Simulation summary

rigid-ion Morse (force field) predicts that SnGeSi2O8 in Cmmm, #65 (external pressure of 10 GPa) has a volume of 9.1 Å³/atom.
DFT-HSE06 gives Ge5C3 in Amm2, #38 (external pressure of 5 GPa) a calculated band gap of 0.00 eV.
PET-MAD-S 1.6 (machine-learned potential) predicts that CuInAsCl in I212121, #24 has a bulk modulus of 44 GPa.
DFT-r2SCAN predicts that Si2GeO6 in C222, #21 (external pressure of 5 GPa) (remark: doubtful) has a hole mass (harmonic mean over directions) of 2.667 m_e.
HSE06@PBE gives InGa2N3 in P3m1 a calculated band gap of 1.57 eV.
DFT (LDA) predicts that VSSe in P-6m2 (+2% biaxial strain in the (0001) plane, other dimensions held) has a density of states within about 0.2 eV of the Fermi level of 0.674 states/eV per atom, a spin polarisation near the Fermi level of -25.11 % and a largest spin moment on one atom of 0.815 μB.
DFT (LDA) predicts that MoVSe4 in P-6m2, #187 has a net magnetic moment of 0.08 μB/atom.
DFT-PBEsol predicts that a sheet of MoSSe (remark: doubtful) has a work function of 5.10 eV.